Calculated properties

HSE12 predicts that MnFe8Pd2Ni intermetallic in No. 25 has an average DOS within approximately ±0.4 eV of the Fermi level of 0.283 states/eV per atom, a spin polarization P close to the Fermi level of -44.18 % and a maximum local spin moment of 3.724 Bohr magnetons.
PBEsol gives TiVNb16 intermetallic in No. 12 an average DOS within approximately ±0.4 eV of the Fermi level of 1.444 states/eV per atom.
LDA predicts that the zinc copper aluminum telluride ZnCu2Al2Te6 in No. 1 has an average DOS within approximately ±0.4 eV of the Fermi level of 0.452 states/eV per atom.
r2SCAN predicts that the lutetium molybdenum oxide LuMoO4 in No. 15 has an average DOS within approximately ±0.4 eV of the Fermi level of 0.177 states/eV per atom, a spin polarization P close to the Fermi level of 97.86 % and a maximum local spin moment of 0.817 Bohr magnetons.
LDA gives Ba4Sn2Bi5 intermetallic in No. 10 an average DOS within approximately ±0.4 eV of the Fermi level of 0.506 states/eV per atom.
MS-B86bl gives HfScIr2 intermetallic in No. 225 an average DOS within approximately ±0.4 eV of the Fermi level of 0.685 states/eV per atom.
rVV10 gives NbW3S4Se4 in No. 44 (+3% uniaxial strain along [001], other dimensions held) an average DOS within approximately ±0.4 eV of the Fermi level of 0.333 states/eV per atom, a strain energy per atom of 10.01 meV per atom and an axial stress under uniaxial loading (tensile positive) of 5.000 GPa.
r2SCAN gives LuIn3 intermetallic in No. 221 an average DOS within approximately ±0.4 eV of the Fermi level of 0.414 states/eV per atom, a Hill shear modulus of 28.47 GPa, a modulus of elasticity (Hill average) of 74.05 GPa, a single-crystal elastic constant C11 of 98.56 GPa, a single-crystal elastic constant C12 of 43.53 GPa and a single-crystal elastic constant C44 of 29.12 GPa.
BEEF-vdW gives Zn3HfRh8 intermetallic in No. 156 an average DOS within approximately ±0.4 eV of the Fermi level of 0.804 states/eV per atom.
vdW-DF-C09 gives AlP5N5As in P-6m2 an average DOS within approximately ±0.4 eV of the Fermi level of 0.447 states/eV per atom.
r2SCAN+D3(BJ) gives the tin platinum telluride SnPt3Te8 in No. 164 (-1% biaxial strain in the (0001) plane) an average DOS within approximately ±0.4 eV of the Fermi level of 0.363 states/eV per atom, a strain energy per atom of 2.416 meV per atom and an average in-plane stress (tensile positive) of -1.505 GPa.
HSE06 predicts that Pd3Ni4 intermetallic in No. 44 (spins ferromagnetic) has an average DOS within approximately ±0.4 eV of the Fermi level of 0.326 states/eV per atom, a spin polarization P close to the Fermi level of -37.83 % and a maximum local spin moment of 1.195 Bohr magnetons.
r2SCAN predicts that NbMnPt4Al2 intermetallic in No. 123 (on the lattice of CrMnPt4Al2) has an average DOS within approximately ±0.4 eV of the Fermi level of 0.685 states/eV per atom and a maximum local spin moment of 3.860 Bohr magnetons.
HSE06 gives MgIn7La4Pt2Li2 in No. 1 (-1% biaxial strain in the (001) plane) an average DOS within approximately ±0.4 eV of the Fermi level of 0.508 states/eV per atom.
r2SCAN predicts that La5Cd2Sn intermetallic in No. 140 (on the lattice of La5Zn2Sn) has an average DOS within approximately ±0.4 eV of the Fermi level of 1.139 states/eV per atom.
PBEsol predicts that Ni5Al3 intermetallic in No. 156 (spins ferromagnetic) has an average DOS within approximately ±0.4 eV of the Fermi level of 0.988 states/eV per atom, a spin polarization P close to the Fermi level of -33.79 % and a maximum local spin moment of 0.616 Bohr magnetons.
HSE06 predicts that the hafnium titanium cobalt boride HfTiCo2B6 in No. 12 (at 2.5 GPa) has an average DOS within approximately ±0.4 eV of the Fermi level of 0.129 states/eV per atom.
PBEsol gives the strontium cadmium yttrium telluride SrCd2YTe4 in No. 65 an average DOS within approximately ±0.4 eV of the Fermi level of 0.261 states/eV per atom and a total-energy difference E − E(ordered P2/m) of -69.84 meV per atom.
PBEsol gives the yttrium niobium oxide Y5Nb2O12 in No. 12 (-2% biaxial strain in the (001) plane) an average DOS within approximately ±0.4 eV of the Fermi level of 0.069 states/eV per atom, a strain energy per atom of 10.62 meV per atom and an average in-plane stress (tensile positive) of -6.369 GPa.
r2SCAN+SOC gives Au8Zn2In in C2/m an average DOS within approximately ±0.4 eV of the Fermi level of 0.269 states/eV per atom.
PBEsol predicts that Magnéli phase V9O17 (+1.5% biaxial strain in the (001) plane) has an average DOS within approximately ±0.4 eV of the Fermi level of 0.547 states/eV per atom, a spin polarization P close to the Fermi level of 74.20 % and a maximum local spin moment of 1.072 Bohr magnetons.
r2SCAN+rVV10 predicts that WPo3Se8 in No. 166 (remark: doubtful: the average over energy may be far from the value at the Fermi level itself, and can even change the other way) has an average DOS within approximately ±0.4 eV of the Fermi level of 0.357 states/eV per atom.
PBEsol predicts that ZrNbZn6 intermetallic in No. 38 has an average DOS within approximately ±0.4 eV of the Fermi level of 0.515 states/eV per atom and a total-energy difference E − E(ordered P4/mmm) of 0.119 meV per atom.
PBEsol predicts that Sr5Ga5Pb intermetallic in No. 187 has an average DOS within approximately ±0.4 eV of the Fermi level of 0.379 states/eV per atom.